DFT results

DFT-r2SCAN gives Al3Co20B6 (Fm-3m) (remark: without LO-TO splitting) a highest optical phonon frequency at Γ of 586 1/cm.